Calculated properties

We ran HSE06 on r²SCAN geometries on an extra Ni atom in amorphous phosphosilicate with eight Si per P (in charge state +1, EF = (E_VBM + E_CBM)/2, averaged over the most favourable site per cell) (remark: not checked against measurements; the glass is a bond-switching model) and found that its solution energy relative to a free Ni atom is -2.60 eV. When vanadium diffusion via vacancies in Ni2Si [Pnma] (Ni sublattice, paired with V_Ni, lattice parameters b < a < c, rich limits at the elemental references or the onset of spontaneous vacancy formation, other compounds not considered) is calculated with PBEsol on r²SCAN geometries (remark: the same calculation in r2SCAN missed its lab check; diffusion in real samples may be far faster), the activation energy of diffusion with equilibrium vacancies, Ni-rich is 2.69 eV and the activation energy of diffusion with equilibrium vacancies, Si-rich is 1.76 eV. We ran rev-vdW-DF2 on the band of the antisymmetric Si-H stretch of SiH2 bonded to Cl and Si (one mode per cell) at the reacting site after the step SiH2Cl2(g) → SiH2Cl* + Cl* (at two neighbouring top atoms (bare Si and bare Si)) on Si(111) slab with H atoms on the remaining surface sites (cell area 1.2 nm²) (remark: not checked against measurements; the product may have lower forms) and found that its IR intensity per cell with the field normal to the surface is 1.3 km/mol. We ran r2SCAN on a complex of Hf-site La and Hf-site Mg in HfO2 [Pca21] (ground-state structure at each charge state q) (remark: the pair may not be bound; not checked against measurements) and found that its minimum principal component of the elastic dipole tensor, charge state -3, Fermi level at the valence band maximum (positive for expansion) is 13.5 eV, its intermediate principal value of the elastic dipole tensor (positive = expansive) for charge state -3, Fermi level at the VBM is 24.6 eV and its elastic dipole tensor, max. principal value (q = -3, EF at VBM, > 0 for expansion) is 31.3 eV. When zinc blende ZnO with Na on 8.33% of the cation sites and compensating vacancies on 4.17% of the O sites (stress-free, one quasi-random Zn44Na4O46 cell) is calculated with r2SCAN (remark: not checked against measurements), the a-axis length is 4.584 Å. We ran r²SCAN+rVV10//rev-vdW-DF2 on the reaction Al(N(CH3)2)3* → Al(N(CH3)2)2* + N(CH3)2* on Al/Ni-terminated NiAl(110) precovered with 3.0 CH2CHCH2 per nm² (1.64 nm² cell) (remark: the same calculation in rev-vdW-DF2 missed its lab check on clean surfaces' barriers; the layer rearranges into a higher form than its reference, and a lower one may exist) and found that its activation energy from the adsorbed reactant is 0.92 eV, its ETS − E(gas-phase reactant) is -0.70 eV and its difference in gas-referenced transition-state energy between the covered and clean surfaces (covered − clean) is 1.31 eV. We ran r²SCAN+rVV10 on RuCp2 on bare GaP(110) (non-dissociative adsorption, θ = 0.80 nm⁻²) and found that its surface distortion energy is 0.12 eV, its energy cost of distorting the adsorbate from its free geometry to its adsorbed geometry is 0.07 eV, its ΔE_int of the deformed adsorbate and slab is -0.88 eV and its nonlocal vdW term of the adsorption energy is -0.44 eV. When the dissociation of adsorbed SiH3Cl into adsorbed SiH3 and Cl on Br-covered, Si-terminated tetragonal MoSi2(112) (6.5 Br nm⁻²) (surface cell area 1.24 nm²) is calculated with RPBE//rev-vdW-DF2 (remark: the surface itself rearranges; the layer has a lower arrangement that the search missed; the barrier may be too high, as the path starts above the reactants' lowest state; the layer rearranges into a higher form than its reference, and a lower one may exist; the reactant is unbound in this method, so this means little), the activation energy from the adsorbed reactant is 2.76 eV. When SiC [P63mc] (wurtzite, uniaxial tension along [2-1-10], all other stress components relaxed) is calculated with r2SCAN, the [0001] lateral strain at a longitudinal tensile strain of 1% is -0.1 %, the [0001] lateral strain at a longitudinal tensile strain of 2.5% is -0.2 %, the [0001] lateral strain at a longitudinal tensile strain of 5% is -0.4 %, the [0001] lateral strain at a longitudinal tensile strain of 7.5% is -0.5 %, the [0001] lateral strain at a longitudinal tensile strain of 10% is -0.7 % and the [0001] lateral strain at a longitudinal tensile strain of 12.5% is -0.9 %. We ran r²SCAN+rVV10 on a shorted capacitor of polar (Pca21) Hf0.5Zr0.5O2 (001) between Nb(110) electrodes (8 cation planes thick, ordered alloy, bcc Nb strained to fit the film, abrupt single-domain model, polarization counted from cubic fluorite, polarized from bottom to top, with one O moved from the film's outermost layer into the electrode at the top interface, one per 79 Å², neutral cell) (remark: not checked against measurements) and found that its excess Bader electron count due to the defect, summed over the bottom electrode's own atoms is -0.04, its Bader electron transfer from the defect to the top electrode atoms is -0.48, its q_Bader of the moved O is -1.37 e and its depth of the moved O inside the electrode, from its first metal plane is 1.04 Å. When a complex of O-site F and a H interstitial defect in hafnon (HfSiO4) (charge -1, spin 1/2, about C1 symmetry, nucleus: F with 1 Si at 1.98 Å, 1 H at 2.03 Å and 2 Hf at 2.25 to 2.26 Å, part of the defect, 2.26 Å from the atom with the most spin) is calculated with HSE06 (remark: this charge is never the stable one; in a test radical the isotropic part was over 25% off the all-electron value), the a_iso(¹⁹F) is 3.38 MHz and the ¹⁹F dipolar hyperfine coupling T (A∥ = A_iso + 2T) is 18.6 MHz. When a surface Ir atom (bonded to H and 9 Ir, and to C of the adsorbate; 0.1 Å above the adsorbate-free surface's top heavy atom) beside reacted dicobalt hexacarbonyl tert-butylacetylene (split into C10H9Co2O4 (on Ir), 2 × CO (on Ir) and H (on Ir)) on bare Ir(111) (coverage 0.63 per nm²) is calculated with r²SCAN+rVV10 (remark: other products may be lower), the r(Ir-H) is 1.86 Å, the shortest Ir–Ir bond is 2.72 Å, the largest bond length d(Ir–Ir) is 2.79 Å and the distance from surface Ir to the bonded C atom of the adsorbate is 2.04 Å.